{"compound": "Mo3Nb2Ta (010)", "space_group": "Amm2, No. 38", "system": "d_slab = 6.4 Å", "method": "DFT-PBEsol", "work function Φ [eV]": 3.91}
{"compound": "Co3NiCu3", "space_group": "R3m", "system": "(11-20) surface, 4.9 Å film", "method": "DFT (r2SCAN)", "work function Φ [eV]": 4.43}